Simulation summary

1. F interstitial at the coincidence interface between tetragonal WSi2(110) and Ta-terminated TaN(0001) (WC structure), most stable site, one solute atom per 0.71 nm², matched at 4:9 surface cells, rotated by 0.2°, TaN strained by 3.1% and 2.3%: r²SCAN (remark: an idealized interface, with no sites tried inside the TaN) shortest F-Ta distance from the solute 1.99 Å, shortest F-N distance from the solute 2.44 Å, shortest F-Si distance from the solute 2.66 Å, Bader charge of the F solute -0.80 e, Voronoi volume of the F solute 11.1 Å³